Simulation summary

| crystal | space group | system | theory | remark | result |
|---|---|---|---|---|---|
| 1T-VS2 | - | - | PBEsol+DMFT | - | maximum dynamically screened moment of a d shell in the paramagnetic state 0.458 Bohr magnetons; maximum equal-time d-shell moment 1.837 Bohr magnetons |
| Ti5Ru | P4/mmm, #123 | - | r2SCAN meta-GGA | - | formation energy per atom -0.24 eV/atom |
| Ag3BrI2 | Cm, #8 | point defect V_Br (q = 0), 30-atom supercell, elemental reference states | DFT-LDA | - | E_f 2.53 eV |
| PbSn2S3 | P-1, #2 | point defect Sn_Pb (q = 0), 36-atom supercell, elemental reference states | DFT (PBEsol) | - | E_f -0.02 eV |
| Pd3Ag13 | Amm2 | Pt substituting for Ag (site 4 of 7), 1 in 26 | r2SCAN meta-GGA | - | mean density of states in a window of roughly ±0.4 eV centred on EF 0.259 states/eV per atom |
| Co2ZrSi2 | I4/mmm, #139 | point defect Sr_Zr, 1/5 substitution | SevenNet-0 (machine-learned potential) | - | substitution energy E_sub 2.00 eV |
| (10-10)-oriented La3FeGa3Ge2 surface | P-62m, #189 | 6.2 Å thick film | r2SCAN meta-GGA | - | mean density of states in a window of roughly ±0.2 eV centred on EF 0.967 states/eV per atom |
| Au3Ag6In2 | - | film, in (001) orientation,, thickness ≈ 10 Å, indices referred to the ordered cell | r2SCAN meta-GGA | doubtful | mean density of states in a window of roughly ±0.2 eV centred on EF 0.291 states/eV per atom |
| Ir5RhAl6 | Cmmm, #65 | - | r2SCAN+SOC | - | volume 13.4 Å^3/atom |
| Mg2HfZrRh4 | P4/mmm, #123 | point defect V_Mg (q = 0) (site 1 of 2), periodic cell with 32 atoms | DFT (PBEsol) | - | mean density of states in a window of roughly ±0.4 eV centred on EF 0.297 states/eV per atom |
| Au5Sn | R32 | Fe substituting for Au (next to 9 Au and 3 Sn), 1 in 20 | PET-OMat-S (machine-learned potential) | - | substitution energy E_sub 0.80 eV |
| MoRu4Ni3 | Pmm2, #25 | - | r2SCAN meta-GGA | - | bulk modulus B 280 GPa |